Formula	Symmetry	Theory	Volume [Å³/atom]
intermetallic Ta₂V₂CrMn	P4mm, tetragonal	PBEsol	13.8